At the HSE06 level, the (11-20) surface of MgZn4S4Te (space group R3m) (5.9 Å film) shows a conduction band minimum below the vacuum level of 3.1 eV.
According to r²SCAN+rVV10, the CuNiO₂ (1 0 0) surface (space group C2/m, monoclinic) (4.8 Å film) (remark: doubtful) has a conduction band minimum below the vacuum level of 4.5 eV.
According to rVV10, a nanosheet of ScOBr (space group Pmmn, orthorhombic) (2 layers) has a conduction band minimum below the vacuum level of 4.1 eV.
At the r²SCAN level, the K2NiF4-type Ca₂SiO₄ (1 0 0) surface (5.3 Å film) shows a conduction band minimum below the vacuum level of 1.5 eV.
According to HISS, the (010) surface of GaAlAsSb (space group Pmm2) (14.6 Å film) has a conduction band minimum below the vacuum level of 4.1 eV.
According to TASK, the IrInO₄ (0 0 1) surface (space group P2₁/c, monoclinic) (7.8 Å film) has a conduction band minimum below the vacuum level of 5.4 eV.
At the HLE16 level, the ferroelectric orthorhombic HfO₂ (1 1 0) surface (3.6 Å film) shows a conduction band minimum below the vacuum level of 3.7 eV. As measured, HfO2 (phase not stated) has an electron affinity of 2.5 eV.
According to r²SCAN+D3(BJ)-ATM, the Cs₃H₂F (0 0 1) surface (space group Immm, orthorhombic) (19.6 Å film) has a conduction band minimum below the vacuum level of 0.5 eV.
At the HSE12s level, the (010) surface of Ba2SiO2S2 (space group P21/m) (15.1 Å film) shows a conduction band minimum below the vacuum level of 1.7 eV.
At the PBEsol level, the SrZnOTe (11-20) surface (space group P6₃mc, hexagonal) (6.2 Å film) shows a conduction band minimum below the vacuum level of 2.4 eV.
At the r²SCAN+SOC level, the Ag₃Br₂Cl₂ (1 0 0) surface (space group P-1, triclinic) (7.8 Å film) shows a conduction band minimum below the vacuum level of 6.3 eV.
At the r²SCAN level, the MgPbSe₂ (11-20) surface (space group R3m, rhombohedral) (6.0 Å film) shows a conduction band minimum below the vacuum level of 3.3 eV.
According to rSCAN, the Ga₂Al₃P₄As (0 1 0) surface (space group Imm2, orthorhombic) (7.8 Å film) has a conduction band minimum below the vacuum level of 4.3 eV.
At the r²SCAN level, a (001) thin film of MgAs₂ (about 8 Å thick) shows a conduction band minimum below the vacuum level of 3.3 eV.
At the LDA level, the neutral Vac_Se defect (next to 1 In and 2 Sb) in a sheet of InSbSe₃ (20-atom cell) shows a conduction band minimum below the vacuum level of 5.1 eV.
At the BEEF-vdW level, the (11-20) surface of InGa4AsSb4 (space group R3m) (6.5 Å film) shows a conduction band minimum below the vacuum level of 4.7 eV.
According to r²SCAN+rVV10, the monoclinic LaTaO₄ (0 0 1) surface (3.8 Å film) has a conduction band minimum below the vacuum level of 1.4 eV.
According to HSE06, the ThZrTiO₆ (0 1 0) surface (space group Cm, monoclinic) (3.9 Å film) has a conduction band minimum below the vacuum level of 2.3 eV.
According to r²SCAN, the (100) surface of Zn3SSeTe (space group Imm2) (8.1 Å film) has a conduction band minimum below the vacuum level of 3.5 eV.
At the rev-vdW-DF2 level, a nanosheet of Sn₃O₄ (space group P2₁/c, monoclinic) (1 layer) shows a conduction band minimum below the vacuum level of 2.8 eV.
At the HSEsol level, a sheet of YBr3 shows a conduction band minimum below the vacuum level of 3.1 eV.
At the HSE06 level, the antifluorite Mg₂C (1 1 1) surface (12.5 Å film) shows a conduction band minimum below the vacuum level of 1.9 eV.
According to LDA, the BaBiS₂F (1 0 0) surface (space group P4/nmm, tetragonal) (4.2 Å film) has a conduction band minimum below the vacuum level of 4.6 eV.
At the r²SCAN level, the In₂O₃ (11-20) surface (space group R-3, rhombohedral) (5.5 Å film) shows a conduction band minimum below the vacuum level of 5.2 eV. Experiment gives In2O3 (Ia-3) an electron affinity of 4.5 eV.